compound	space group	system	method	remark	result
hafnium zirconate	Pc	complex formed by a La-on-Hf substitution and an O vacancy (LaHf–VO), polar orthorhombic phase, Hf and Zr in alternate (001) planes, charge +2, spin 1/2, on the O site with 2 Hf and 1 Zr at a mean 2.11 Å, about C1 symmetry, nucleus: Zr with 7 O at 2.05 to 2.23 Å, 3.16 Å from the atom with the most spin	r2SCAN on HSE06 geometries	the defect's images may have set the spin's place; the isotropic part is numerically unsure by about 3 MHz; the isotropic part lacks core polarization; in a test radical the isotropic part was over 25% off the all-electron value	isotropic ⁹¹Zr HFCC 3.44 MHz
amorphous indium-zinc oxide (1:1 In:Zn)	-	O atom (neighbours Zn at 2.02 Å (which has 4 O), In at 2.12 Å (5 O), In at 2.16 Å (5 O), Zn at 2.26 Å (4 O); 1.61 Å from the defect) at an O vacancy (charge +2; the missing O was bonded to 2 In and 2 Zn; nearest metals Zn at 2.1 Å, Zn at 2.2 Å, In at 2.3 Å, In at 2.8 Å and In at 3.3 Å)	r2SCAN with half a core hole	such values missed their lab check; a learned potential made the glass	O K-edge XAS onset shift vs. the same atom in the defect-free structure 0.02 eV; shift of the intensity-weighted mean energy of the O K-edge absorption vs. the same atom with the defect absent -0.37 eV
BP (space group F-43m) doped with 6.7×10²⁰ cm⁻³ Ge occupying 1.56% of the P sublattice	-	ordered neutral dopants, r2SCAN lattice parameters of the pristine host, site symmetry -43m	r²SCAN	not checked against measurements	avg. NN bond length at the Ge atom 2.049 Å; magnitude of the Ge off-centring from the lattice site 0.00 Å; mean undoped-host bond length at the substitution site 1.964 Å
Br-substituted SrO-terminated tetragonal SrTiO3(001), initially bare, with 0.8 O per nm² each swapped for 2 Br	-	reaction O(surface) + Br2(g) → 2 Br(surface) + 1/2 O2(g), 1.21 nm^2 surface supercell	r2SCAN+rVV10	not checked against measurements	ΔEr averaged over coverage from 0 to this value -2.48 eV
I adatom on Ru(0001) precovered with 6.9 CH3 per nm²	-	cell cross-section 1.02 nm^2	RPBE//rev-vdW-DF2	the same calculation in rev-vdW-DF2 missed its lab check on clean surfaces	adsorption energy E_ads (negative = bound) -2.25 eV; shift in adsorption energy vs. the clean surface (positive if weaker) 0.73 eV
gaseous YH(tBu)2	-	name: bis(tert-butyl)hydridoyttrium	ωB97M-V without VV10//ωB97X-D3(BJ)	-	dipole moment 2.56 D
Pd2Si	P-62m	Ru on Pd's site, the lowest of the inequivalent sites	r²SCAN	not checked against measurements	defect formation energy of dissolved Ru, chemical potentials fixed by bulk Ru and bulk Pd 0.78 eV
fully strained Si0.5Ge0.5 on Si(001)	-	Ge atom (bonded to 1 Si at 2.43 Å and 2 Ge at 2.46 to 2.61 Å; 2.0 Å from the defect's centre; 4.9 Å into the Si0.5Ge0.5 from the interface) at a Si vacancy (charge -1; spin moment 1 μB; 3.5 Å into the Si0.5Ge0.5 from the interface) in a stack	PBEsol ΔSCF on HSE06 geometries	atoms' shifts narrowly missed their lab check; one small model of the interface	initial-state (IS) core-level shift ΔEIS of Ge 2p, with the mean binding energy inside the defect-free Si0.5Ge0.5 taken as zero -0.08 eV
amorphous In-Ga-Zn-O (In:Ga:Zn = 5:1:3)	-	O atom (bonded to 4 In; 2.56 Å from the defect) at an O vacancy holding one H (charge -1; as H on metal; the missing O was bonded to 3 In and 1 Zn; nearest metals In at 1.6 Å, In at 2.0 Å, Zn at 2.1 Å, In at 2.7 Å and In at 3.4 Å)	r²SCAN	not checked against measurements; a learned potential made the glass; it may ionize in a larger cell; metals trap two of the electrons, and in HSE06 such forms are almost never as stable as charge +1; without the cell's charged background, about 0.2 eV higher per unit of positive charge; with the core hole its sign may differ	initial-state oxygen 1s core-electron binding energy minus its mean value in the film without defects 0.35 eV; defect-induced initial-state shift in the O 1s binding energy of the same atom -0.17 eV
the aqueous oxidation of the Si-H bond of SiH(SiH3)2-H (a cluster model of silicon) by HO2⁻	-	4 further explicit waters, etchant at 1 mol/L, multistep oxidation	r2SCAN-D4/SMD//B3LYP-D4	this method missed its lab check	ΔGRC relative to isolated reactants (T = 25 °C) 20.4 kJ/mol; free energy of the Si–O bond-forming transition state TS1 relative to the isolated reactants at 25 °C 34.6 kJ/mol; Gibbs energy of the addition intermediate at 25 °C measured from the isolated reactants 24.4 kJ/mol; Gibbs free energy of TS2 (H–O bond formation, Si–H and O–O bond cleavage) relative to the separated reactants at 25 °C 42.3 kJ/mol; relative free energy of the product complex (PC) at 25 °C, with the sum of the isolated reactants set to zero -406.5 kJ/mol
4H-SiC(0001) with a single hydrogen atom chemisorbed on each first-layer Si atom	-	etch step (*C)3Si• + XeF2(g) → (*C)3SiF + XeF(g) (the dangling bond taking F from XeF2), supercell cross-section 0.98 nm²	HSE06-D3(BJ)//r2SCAN+rVV10 with a ωB97M-V cluster correction	r2SCAN+rVV10 missed its lab check on barriers; no saddle was found; on the hexagonally stacked one of this polytype's two terraces; semilocal DFT tends to lower or remove radicals' barriers	overall barrier height (greatest energy of any state above any preceding one, desorption steps included) 0.18 eV
glassy AlF3	-	ligand transfer F* + BCl3 → Cl* + BFCl2, which hands Cl to a top Al atom (originally bonded to 5 F), 1.39 nm^2 surface supercell	transition-state theory on r2SCAN+rVV10	this method missed its lab check on barriers; one site of one small amorphous model; the barrier may be largely the molecule's release from another site	log10 of the rate per vacant site in s⁻¹ for barrier crossing from the gas phase, 1 Torr and 150 °C 2.0; log10 of the rate per vacant site in s⁻¹ for barrier crossing from the gas phase, 1 Torr and 250 °C 1.8; log10 of the rate per vacant site in s⁻¹ for barrier crossing from the gas phase, 1 Torr and 350 °C 1.7; log10(k/s⁻¹) from the adsorbed state at 150 °C 5.2; log10(k/s⁻¹) from the adsorbed state at 250 °C 6.5; log10(k/s⁻¹) from the adsorbed state at 350 °C 7.4
the third intermediate in the aqueous cleavage of the Si-N bond of Si(NH2)3-NH2 (a cluster model of silicon nitride) by OH⁻	-	1 further explicit water, etchant at 1 mol/L, associative path; at this point: adduct	B3LYP-D4/C-PCM	-	Si(central)–N(leaving) bond length 2.307 Å; internuclear separation R(Si–O) of the new bond 1.696 Å; angle of the new bond relative to the bond to the leaving group 177 deg
NbAs	I41md	free-standing 0.69 nm thick (100) film, 4 atomic layers, with 2.4 N atoms/nm² adsorbed in an ordered layer on the top face	PBEsol on rescaled r2SCAN geometries	this method missed its lab check on elements' work functions	electron work function W, mean of the top and bottom sides 4.78 eV
InAl3As4	P-43m	interstitial P atom (P_{i}), ordered alloy	HSE06	-	nearest-neighbour distance dNN of P (neighbour: Al), charge +1 2.25 Å; nearest-neighbour distance dNN of P (neighbour: Al), charge -1 2.27 Å
dissociation of adsorbed SiF2N(CH3)2 to adsorbed N(CH3)2 and SiF2 on Si-terminated HfSi(210) (lattice constants b < c < a)	-	-	RPBE//rev-vdW-DF2	-	activation energy (Ea) relative to the adsorbed reactant state 0.57 eV